DFT results

With r2SCAN+U, we obtain for La<sub>3</sub>MnGa<sub>5</sub>O<sub>14</sub> (10-11) in P321 (a half-occupied layer of Ga termination above 2 O, from the bulk band edges) an ionisation energy of 6.20 eV.